Q: What does LDA give for tetragonal CaPtZnAl₂ [I4mm] (remark: doubtful: it includes the strain energy of another functional's geometry)?
A: The energy of formation is -0.6 eV per atom.

Task: estimate the r2SCAN+D3(BJ) result for a sheet of BiSb5Se6Te3 [Cm] (1 layer).
Answer: energy of formation -0.2 eV per atom

Task: estimate the GGA-PBEsol result for orthorhombic La₃Ag₃Ga₆Al₂In [F222].
Answer: energy of formation -0.5 eV per atom

Task: estimate the MS2 result for monoclinic ordered AlSiTe₀.₅Se₀.₅ [P2/m] (remark: doubtful: it includes the strain energy of another functional's geometry).
Answer: energy of formation -0.4 eV per atom

Q: What does PET-OMAD-S (machine-learned potential) give for Ba6Se4S [C2/m]?
A: The energy of formation is -1.8 eV per atom.

Task: estimate the PET-OMat-S (machine-learned potential) result for cubic Ti₃Te [Pm3̄n].
Answer: energy of formation -0.4 eV per atom

Q: What does PET-OMAD-S (machine-learned potential) give for orthorhombic Nb₂V₃Ru [Cmmm]?
A: The energy of formation is -0.1 eV per atom.

Q: What does optPBE-vdW give for orthorhombic BaSn₂O₃ [Imma]?
A: The energy of formation is -2.0 eV per atom.